Computed values

compound	system	method	minimum C(molecule)–Ru(surface) distance [Å]	minimum O(molecule)–Ru(surface) distance [Å]	max. Δd/d0 of the molecule's C-O bonds on adsorption [%]	net molecular charge in the adsorbed state (Bader partitioning) [e]
Ru(0001)-(2×2)-O (0.25 ML, hcp sites)	tricarbonyl(2,3-dimethylbutadiene)ruthenium adsorbed, simulation cell cross-section 1.01 nm²	r2SCAN+rVV10	2.17	2.14	8	-1.21